Calculated properties

crystal, system, functional, remark, result
"2,2,6,6-tetramethyl-3,5-heptanedione (enol) adsorbed on α-cristobalite SiO2(101) with 2.4 OSiMe3 and 2.4 OH per nm²", "non-dissociative adsorption, θ = 0.61 nm⁻²", r²SCAN+rVV10, one of several forms of this termination, "minimum H-bond length, surface O-H···O (H···acceptor distance) 1.73 Å; largest Δr(C–C) upon adsorption 0.013 Å; largest O-H bond length change, adsorbed minus free molecule -0.011 Å"
"Si(nPr)(OMe)3 adsorbed on amorphous Si2N2O with 1.7 NH2, 3.4 OH and 3.4 NH per nm²", "non-dissociative adsorption, θ = 0.85 nm⁻²", r²SCAN+rVV10, "one small patch, and a learned potential made the glass; the surface is metastable, as it has a lower form", "minimum H-bond length, surface O-H···O (H···acceptor distance) 1.75 Å; largest Si-O bond length change, adsorbed minus free molecule 0.019 Å; largest C-O bond length change, adsorbed minus free molecule 0.019 Å"